Simulation summary

When L12 trinickel silicide is calculated with LDA, the density of states within about 0.4 eV of the Fermi level is 0.628 states/eV per atom.

We ran rVV10 on a neutral missing Se atom (site 2 of 5) in Sb$_{2}$SnSe$_{5}$ in P1, No. 1 (32-atom host supercell, chemical potentials taken from the elemental phases) and found that its formation energy is 0.86 eV.